According to ωB97M-V//r2SCAN+rVV10, benzaldehyde adsorbed on hydroxylated α-Al2O3(0001), with 15.3 bridging OH per nm² (coverage 0.73 per nm², intact) (remark: not checked against measurements) has an adsorption energy E_ads (negative = exothermic) of -0.88 eV. At the RPBE-D3//r2SCAN+rVV10 level, O3 adsorbed on hydroxylated α-quartz SiO2(0001) with 9.7 geminal OH groups per nm² (coverage 0.70 per nm², intact) (remark: the same calculation in r2SCAN+rVV10 missed its lab check) shows an adsorption energy E_ads (negative = exothermic) of -0.10 eV.